Computed values

PBE+D4 gives CaMgSiCO6 [R3] (remark: doubtful: it includes the strain energy of another functional's geometry) an energy of mixing from CaMgC2O6 and CaMgSi2O6 in the R-3 structure of 99.72 meV/atom.